DFT results

Co2PdSi2 in P4/mbm by PET-OMat-S (machine-learned potential) => formation enthalpy -0.53 eV per atom
Ga₆IrTeSe in P6̄2c, no. 190 by BEEF-vdW (remark: doubtful: it includes the strain energy of another functional's geometry) => formation enthalpy -0.14 eV per atom
NbCo4Ag5 in P4/mmm by DFT (PBEsol) => formation enthalpy 0.42 eV per atom
Cd₂Hg₃Te₅ (cadmium mercury telluride) in I4̄m2, no. 119 by DFT-LDA => formation enthalpy -0.17 eV per atom
MAX-phase Mo₂GaC by DFT (PBEsol) => formation enthalpy -0.20 eV per atom
Ca2LaIr in Cmcm by SevenNet-0 (machine-learned potential) => formation enthalpy -0.42 eV per atom
TiWNbC3 in P3m1 by mBEEF => formation enthalpy -0.45 eV per atom
pyrite-type stannic oxide by r2SCAN meta-GGA => formation enthalpy -1.81 eV per atom; vs measured: SnO2 (rutile, P42/mnm): formation enthalpy = -580 kJ/mol
Ta-W-Pb compound TaW₂Pb in Ama2, no. 40 by DFT (PBEsol) => formation enthalpy 0.50 eV per atom
FeTe₃ (iron telluride) in P2₁/m, no. 11 by WC (remark: doubtful: it includes the strain energy of another functional's geometry) => formation enthalpy 0.00 eV per atom
CdGeTeO₆ in P3̄1c, no. 163 by MACE-MPA-0 (machine-learned potential) => formation enthalpy -1.46 eV per atom
Cs-Cu-Tl-Bi compound CsCuTlBi in R3m, no. 160 by DFT (PBEsol) => formation enthalpy -0.10 eV per atom
ScInN2 in P3m1 by r2SCAN+rVV10 (remark: doubtful: it includes the strain energy of another functional's geometry) => formation enthalpy -1.09 eV per atom
La-Fe-Ga compound LaFe₂Ga in P6₃/mmc, no. 194 by optPBE-vdW (remark: doubtful) => formation enthalpy -0.18 eV per atom
MnFe4PdPt2 in Pmmm by OFR2 (remark: doubtful: it includes the strain energy of another functional's geometry) => formation enthalpy -0.08 eV per atom
Mn-Pt compound MnPt₁₅ in Pm3̄m, no. 221 by SevenNet-l3i5 (machine-learned potential) => formation enthalpy 0.00 eV per atom